polar orthorhombic (Pca21) ZrO2 with Gd on 6.25% of the cation sites and compensating vacancies on 1.56% of the O sites, (111) film at +2% biaxial strain, one quasi-random Zr30Gd2O63 cell, uniform polarization reversal through the tetragonal structure | LDA (remark: the same calculation in r2SCAN+rVV10 missed its lab check; the tetragonal structure is distorted; real films switch at far lower fields) | forward intrinsic coercive field (maximum-slope estimate from the switching path) 9.1 MV/cm | intrinsic coercive field from the maximum slope of the switching path, backward 7.1 MV/cm
polar orthorhombic Hf0.5Zr0.5O2 (space group 29) with cation-site Fe at 6.25% and compensating O vacancies on 1.56% of the O sublattice, zero stress, single Hf15Zr15Fe2O63 SQS, homogeneous polarization switching via Pbcm, O ions crossing the cation planes | GGA-PBEsol (remark: the same calculation in r2SCAN+rVV10 missed its lab check; real films switch at far lower fields) | forward intrinsic coercive field (maximum-slope estimate from the switching path) 14.5 MV/cm | intrinsic coercive field from the maximum slope of the switching path, backward 14.5 MV/cm
polar orthorhombic (Pca21) HfO2 with Sr on 6.25% of the cation sites and compensating vacancies on 3.12% of the O sites, with the dopants filling adjacent cation planes in turn, normal to the polar phase's b axis, zero stress, Hf30Sr2O62 supercell, homogeneous switching via Pbcm with O atoms crossing the cation planes | LDA (remark: the same calculation in r2SCAN+rVV10 missed its lab check; real films switch at far lower fields) | forward intrinsic coercive field (maximum-slope estimate from the switching path) 25.2 MV/cm | intrinsic coercive field from the maximum slope of the switching path, backward 25.3 MV/cm
polar o-ZrO2 with 6.25% of the cations replaced by Ti, (001) film with εxx = εyy = -2% in the film plane, one Zr30Ti2O64 SQS supercell, homogeneous reversal, former spacer layers carrying the polarization afterwards and former polar layers acting as spacers | r2SCAN+rVV10 (remark: this method missed its lab check; real films switch at far lower fields) | forward intrinsic coercive field (maximum-slope estimate from the switching path) 11.7 MV/cm | intrinsic coercive field from the maximum slope of the switching path, backward 11.7 MV/cm
wurtzite AlN alloyed with Gd at 16.7% of the cation sites, Al40Gd8N48 SQS (one configuration), (0001) film strained biaxially by +1%, homogeneous +P to -P or reverse switching through the layered hexagonal structure | r2SCAN+rVV10 (remark: this method missed its lab check; real films switch at far lower fields) | forward intrinsic coercive field (maximum-slope estimate from the switching path) 31.6 MV/cm | intrinsic coercive field from the maximum slope of the switching path, backward 31.0 MV/cm
polar orthorhombic (Pca21) HfO2 with Y on 3.12% of the cation sites and Ta on 3.12% of the cation sites, stress-free, one quasi-random Hf30YTaO64 cell, uniform polarization reversal with oxygen crossing the cation planes, through Pbcm | r²SCAN (remark: the same calculation in r2SCAN+rVV10 missed its lab check; real films switch at far lower fields) | forward intrinsic coercive field (maximum-slope estimate from the switching path) 19.3 MV/cm | intrinsic coercive field from the maximum slope of the switching path, backward 19.7 MV/cm
polar o-ZrO2 with 6.25% of the cations replaced by Ce, (111) film with εxx = εyy = +2% in the film plane, one Zr30Ce2O64 SQS supercell, homogeneous reversal, former spacer layers carrying the polarization afterwards and former polar layers acting as spacers | LDA (remark: the same calculation in r2SCAN+rVV10 missed its lab check; real films switch at far lower fields) | forward intrinsic coercive field (maximum-slope estimate from the switching path) 5.7 MV/cm | intrinsic coercive field from the maximum slope of the switching path, backward 6.0 MV/cm
wurtzite GaN with Mg on 25% of the cation sites and Si on 25% of the cation sites, stress-free, one quasi-random Ga24Mg12Si12N48 cell, uniform polarization reversal through the layered hexagonal structure | LDA (remark: the same calculation in r2SCAN+rVV10 missed its lab check; real films switch at far lower fields) | forward intrinsic coercive field (maximum-slope estimate from the switching path) 41.0 MV/cm | intrinsic coercive field from the maximum slope of the switching path, backward 40.5 MV/cm
wurtzite-type ZnO, (0001) thin film, in-plane biaxial strain -2%, homogeneous ferroelectric switching along the path through the planar h-BN-like configuration | GGA-PBEsol (remark: the same calculation in r2SCAN+rVV10 missed its lab check; real films switch at far lower fields) | forward intrinsic coercive field (maximum-slope estimate from the switching path) 39.8 MV/cm | intrinsic coercive field from the maximum slope of the switching path, backward 39.9 MV/cm
polar orthorhombic (Pca21) Hf0.5Zr0.5O2 with La on 6.25% of the cation sites and compensating vacancies on 1.56% of the O sites, (001) film at -1% biaxial strain, one quasi-random Hf15Zr15La2O63 cell, uniform polarization reversal through the tetragonal structure | r²SCAN (remark: the same calculation in r2SCAN+rVV10 missed its lab check; the tetragonal structure is distorted; real films switch at far lower fields) | forward intrinsic coercive field (maximum-slope estimate from the switching path) 17.2 MV/cm | intrinsic coercive field from the maximum slope of the switching path, backward 7.2 MV/cm
polar orthorhombic ZrO2 (space group 29) with cation-site Sr at 3.12% and compensating O vacancies on 1.56% of the O sublattice, (001) thin film, in-plane biaxial strain +3%, one Zr31SrO63 quasirandom supercell, homogeneous ferroelectric switching along the Pbcm path in which O²⁻ penetrates the cation planes | r2SCAN+rVV10 (remark: this method missed its lab check; real films switch at far lower fields) | forward intrinsic coercive field (maximum-slope estimate from the switching path) 14.1 MV/cm | intrinsic coercive field from the maximum slope of the switching path, backward 14.0 MV/cm
polar orthorhombic (Pca21) Hf0.5Zr0.5O2 with Sm on 6.25% of the cation sites and compensating vacancies on 1.56% of the O sites, stress-free, one quasi-random Hf15Zr15Sm2O63 cell, uniform polarization reversal through the tetragonal structure | GGA-PBEsol (remark: the same calculation in r2SCAN+rVV10 missed its lab check; the tetragonal structure is distorted; real films switch at far lower fields) | forward intrinsic coercive field (maximum-slope estimate from the switching path) 10.7 MV/cm | intrinsic coercive field from the maximum slope of the switching path, backward 7.4 MV/cm
polar Pca2₁ phase of Hf0.5Zr0.5O2 with 3.12 cat.% Sc and 3.12 cat.% Ta, mechanically free, single SQS configuration Hf15Zr15ScTaO64, uniform polarization flip, spacer layers turn polar and polar layers turn into spacers | GGA-PBEsol (remark: the same calculation in r2SCAN+rVV10 missed its lab check; another path to the same state is lower; real films switch at far lower fields) | forward intrinsic coercive field (maximum-slope estimate from the switching path) 15.5 MV/cm | intrinsic coercive field from the maximum slope of the switching path, backward 15.8 MV/cm
Pca2_1 HfO2:(Al,Ti) with 6.25% Al and 3.12% Ti on the cation sublattice and 1.56% charge-compensating V_O on the O sublattice, unstressed, one Hf29Al2TiO63 SQS, uniform polarization inversion, polar → tetragonal → reversed polar | r²SCAN (remark: the same calculation in r2SCAN+rVV10 missed its lab check; the tetragonal structure is distorted; real films switch at far lower fields) | forward intrinsic coercive field (maximum-slope estimate from the switching path) 19.9 MV/cm | intrinsic coercive field from the maximum slope of the switching path, backward 7.7 MV/cm
wurtzite GaN with Zn on 16.7% of the cation sites and Ta on 8.33% of the cation sites, stress-free, one quasi-random Ga36Zn8Ta4N48 cell, uniform polarization reversal through the layered hexagonal structure | r2SCAN+rVV10 (remark: this method missed its lab check; real films switch at far lower fields) | forward intrinsic coercive field (maximum-slope estimate from the switching path) 34.1 MV/cm | intrinsic coercive field from the maximum slope of the switching path, backward 33.0 MV/cm
polar orthorhombic (Pca21) ZrO2 with Y on 6.25% of the cation sites and Nb on 6.25% of the cation sites, (001) film at 0% biaxial strain, one quasi-random Zr28Y2Nb2O64 cell, uniform polarization reversal through the tetragonal structure | r2SCAN+rVV10 (remark: this method missed its lab check; real films switch at far lower fields) | forward intrinsic coercive field (maximum-slope estimate from the switching path) 8.8 MV/cm | intrinsic coercive field from the maximum slope of the switching path, backward 8.6 MV/cm
polar orthorhombic HfO2 (space group 29) with cation-site Pb at 6.25% and compensating O vacancies on 3.12% of the O sublattice, mechanically free, single SQS configuration Hf30Pb2O62, uniform polarization flip, spacer layers turn polar and polar layers turn into spacers | r²SCAN (remark: the same calculation in r2SCAN+rVV10 missed its lab check; real films switch at far lower fields) | forward intrinsic coercive field (maximum-slope estimate from the switching path) 12.8 MV/cm | intrinsic coercive field from the maximum slope of the switching path, backward 5.7 MV/cm
polar orthorhombic ZrO2 (space group 29) with cation-site Sc at 6.25% and compensating O vacancies on 1.56% of the O sublattice, (001) thin film, in-plane biaxial strain 0%, one Zr30Sc2O63 quasirandom supercell, homogeneous ferroelectric switching with the path passing through the tetragonal polymorph | r2SCAN+rVV10 (remark: this method missed its lab check; real films switch at far lower fields) | forward intrinsic coercive field (maximum-slope estimate from the switching path) 8.5 MV/cm | intrinsic coercive field from the maximum slope of the switching path, backward 7.9 MV/cm
wurtzite Al0.67Sc0.33N alloyed with Y at 8.33% of the cation sites, Al28Sc16Y4N48 SQS (one configuration), (0001) film strained biaxially by 0%, homogeneous +P to -P or reverse switching through the layered hexagonal structure | r²SCAN (remark: the same calculation in r2SCAN+rVV10 missed its lab check; real films switch at far lower fields) | forward intrinsic coercive field (maximum-slope estimate from the switching path) 22.3 MV/cm | intrinsic coercive field from the maximum slope of the switching path, backward 22.6 MV/cm
polar o-ZrO2 with 9.38% of the cations replaced by Ti, unstressed, one Zr29Ti3O64 SQS, uniform polarization inversion, polar → tetragonal → reversed polar | r²SCAN (remark: the same calculation in r2SCAN+rVV10 missed its lab check; real films switch at far lower fields) | forward intrinsic coercive field (maximum-slope estimate from the switching path) 6.5 MV/cm | intrinsic coercive field from the maximum slope of the switching path, backward 9.2 MV/cm
polar orthorhombic Hf0.5Zr0.5O2 (space group 29) with cation-site Sc at 6.25% and compensating O vacancies on 1.56% of the O sublattice, (111) thin film, in-plane biaxial strain +3%, one Hf15Zr15Sc2O63 quasirandom supercell, homogeneous ferroelectric switching along the Pbcm path in which O²⁻ penetrates the cation planes | r²SCAN (remark: the same calculation in r2SCAN+rVV10 missed its lab check; real films switch at far lower fields) | forward intrinsic coercive field (maximum-slope estimate from the switching path) 17.7 MV/cm | intrinsic coercive field from the maximum slope of the switching path, backward 18.0 MV/cm
polar orthorhombic (Pca21) HfO2 with Sc on 12.5% of the cation sites and Nb on 12.5% of the cation sites, stress-free, one quasi-random Hf24Sc4Nb4O64 cell, uniform polarization reversal through the tetragonal structure | GGA-PBEsol (remark: the same calculation in r2SCAN+rVV10 missed its lab check; real films switch at far lower fields) | forward intrinsic coercive field (maximum-slope estimate from the switching path) 14.7 MV/cm | intrinsic coercive field from the maximum slope of the switching path, backward 15.9 MV/cm
polar orthorhombic HfO2 (space group 29) with cation-site Sc at 6.25% and compensating O vacancies on 1.56% of the O sublattice, (001) thin film, in-plane biaxial strain -3%, one Hf30Sc2O63 quasirandom supercell, homogeneous ferroelectric switching along the Pbcm path in which O²⁻ penetrates the cation planes | r2SCAN+rVV10 (remark: this method missed its lab check; real films switch at far lower fields) | forward intrinsic coercive field (maximum-slope estimate from the switching path) 20.3 MV/cm | intrinsic coercive field from the maximum slope of the switching path, backward 21.1 MV/cm
polar orthorhombic Hf0.5Zr0.5O2 (space group 29) with cation-site Y at 6.25% and compensating O vacancies on 1.56% of the O sublattice, (111) film with εxx = εyy = -3% in the film plane, one Hf15Zr15Y2O63 SQS supercell, homogeneous reversal, former spacer layers carrying the polarization afterwards and former polar layers acting as spacers | r2SCAN+rVV10 (remark: this method missed its lab check; real films switch at far lower fields) | forward intrinsic coercive field (maximum-slope estimate from the switching path) 9.0 MV/cm | intrinsic coercive field from the maximum slope of the switching path, backward 5.6 MV/cm
Zn/Mo co-substituted wurtzite GaN with cation-site fractions of 6.25% Zn and 2.08% Mo, zero pressure, single Ga44Zn3MoN48 SQS realization, uniform (no nucleation or domain walls) switching through the layered hexagonal structure | r2SCAN+rVV10 (remark: this method missed its lab check; real films switch at far lower fields) | forward intrinsic coercive field (maximum-slope estimate from the switching path) 35.5 MV/cm | intrinsic coercive field from the maximum slope of the switching path, backward 36.4 MV/cm
polar orthorhombic ZrO2 (space group 29) with cation-site Zn at 6.25% and compensating O vacancies on 3.12% of the O sublattice, zero stress, single Zr30Zn2O62 SQS, homogeneous polarization switching via Pbcm, O ions crossing the cation planes | r²SCAN (remark: the same calculation in r2SCAN+rVV10 missed its lab check; includes an atom's hop to another site; real films switch at far lower fields) | forward intrinsic coercive field (maximum-slope estimate from the switching path) 20.6 MV/cm | intrinsic coercive field from the maximum slope of the switching path, backward 11.2 MV/cm
polar orthorhombic (Pca21) Hf0.5Zr0.5O2 with Ga on 6.25% of the cation sites and F on 3.12% of the anion sites, unstressed, one Hf15Zr15Ga2O62F2 SQS, uniform polarization inversion, polar → tetragonal → reversed polar | LDA (remark: the same calculation in r2SCAN+rVV10 missed its lab check; the tetragonal structure is distorted; real films switch at far lower fields) | forward intrinsic coercive field (maximum-slope estimate from the switching path) 12.4 MV/cm | intrinsic coercive field from the maximum slope of the switching path, backward 8.8 MV/cm
wurtzite AlN alloyed with Gd at 8.33% of the cation sites, Al44Gd4N48 SQS (one configuration), (0001) film strained biaxially by -2%, homogeneous +P to -P or reverse switching through the layered hexagonal structure | r²SCAN (remark: the same calculation in r2SCAN+rVV10 missed its lab check; real films switch at far lower fields) | forward intrinsic coercive field (maximum-slope estimate from the switching path) 46.7 MV/cm | intrinsic coercive field from the maximum slope of the switching path, backward 46.4 MV/cm
cation-deficient wurtzite Al0.75Sc0.25N with 2.08% of cation sites vacant to compensate Ge on 6.25% of cation sites, zero pressure, single Al32Sc12Ge3N48 SQS realization, uniform (no nucleation or domain walls) switching through the layered hexagonal structure | r2SCAN+rVV10 (remark: this method missed its lab check; real films switch at far lower fields) | forward intrinsic coercive field (maximum-slope estimate from the switching path) 19.1 MV/cm | intrinsic coercive field from the maximum slope of the switching path, backward 19.1 MV/cm
polar Pca2₁ phase of HfO2 with 12.5 cat.% La and 12.5 cat.% Nb, zero stress, single Hf24La4Nb4O64 SQS, homogeneous polarization switching via Pbcm, O ions crossing the cation planes | GGA-PBEsol (remark: the same calculation in r2SCAN+rVV10 missed its lab check; real films switch at far lower fields) | forward intrinsic coercive field (maximum-slope estimate from the switching path) 14.6 MV/cm | intrinsic coercive field from the maximum slope of the switching path, backward 14.7 MV/cm
polar o-HfO2 with 6.25% of the cations replaced by Si, (111) thin film, in-plane biaxial strain +1%, one Hf30Si2O64 quasirandom supercell, homogeneous ferroelectric switching along the Pbcm path in which O²⁻ penetrates the cation planes | r2SCAN+rVV10 (remark: this method missed its lab check; real films switch at far lower fields) | forward intrinsic coercive field (maximum-slope estimate from the switching path) 19.9 MV/cm | intrinsic coercive field from the maximum slope of the switching path, backward 21.6 MV/cm
wurtzite Ga0.75Sc0.25N alloyed with La at 8.33% of the cation sites, zero pressure, single Ga32Sc12La4N48 SQS realization, uniform (no nucleation or domain walls) switching through the layered hexagonal structure | r²SCAN (remark: the same calculation in r2SCAN+rVV10 missed its lab check; real films switch at far lower fields) | forward intrinsic coercive field (maximum-slope estimate from the switching path) 24.6 MV/cm | intrinsic coercive field from the maximum slope of the switching path, backward 24.9 MV/cm